Computed values

compound, system, functional, remark, result
"Ti-doped m-HfO2 (P21/c), 25 cat% Ti", "zero external stress, random alloy modelled by one Hf24Ti8O64 SQS", HSE06, -, "mean static dielectric constant at fixed strain 22.4; minimum principal static dielectric constant (clamped, constant strain) 16.6; second-largest principal static permittivity at constant strain 21.8; highest principal static relative permittivity at constant strain 28.8"
polar orthorhombic (Pca21) Hf0.5Zr0.5O2 with uncompensated vacancies on 1.56% of the O sites, "(001) film at -2% biaxial strain, one quasi-random Hf16Zr16O63 cell", PBEsol, not checked against measurements, "mean static dielectric constant at fixed strain 22.7; static dielectric constant normal to the film at fixed strain 23.8; average high-frequency dielectric constant ε∞ 5.56; static dielectric tensor component ε11 at fixed strain, with 1 along the long axis a 20.0; static dielectric tensor component ε22 at constant strain 24.2; εc at fixed strain (static, polar axis) 23.8"
"vacancy-compensated Nd-doped Pca2₁ HfO2, Nd on 6.25% of cation sites and vacancies on 1.56% of O sites", "(111) film, in-plane biaxial strain 0%, a single quasi-random Hf30Nd2O63 configuration", r²SCAN, not checked against measurements, "mean static dielectric constant at fixed strain 22.4; static dielectric constant normal to the film at fixed strain 22.3; average high-frequency dielectric constant ε∞ 4.67; static dielectric tensor component ε11 at fixed strain, with 1 along the long axis a 19.8; static dielectric tensor component ε22 at constant strain 23.9; εc at fixed strain (static, polar axis) 23.5"
"vacancy-compensated Nd-doped Pca2₁ ZrO2, Nd on 6.25% of cation sites and vacancies on 1.56% of O sites", "(001) film, in-plane biaxial strain +2%, a single quasi-random Zr30Nd2O63 configuration", r2SCAN+rVV10, not checked against measurements, "mean static dielectric constant at fixed strain 28.3; static dielectric constant normal to the film at fixed strain 30.6; average high-frequency dielectric constant ε∞ 4.98; static dielectric tensor component ε11 at fixed strain, with 1 along the long axis a 22.8; static dielectric tensor component ε22 at constant strain 31.4; εc at fixed strain (static, polar axis) 30.6"